{"formula": "Ge at the Cu(111)/TiN(111) coincidence interface with N-terminated TiN", "case": "most favorable segregation site, 1 solute per 0.66 nm², supercell with 4:3 surface cells, rotation angle 30°, in-plane strains in TiN of -2.4% and -2.4%", "xc": "DFT-r2SCAN", "remark": "an idealized interface, with no sites tried inside the TiN", "closest Ge-Cu separation at the solute atom [angstrom]": 2.44, "Ge solute charge from Bader analysis [e]": -0.02, "germanium solute atomic volume from Voronoi analysis [Å³]": 11.6}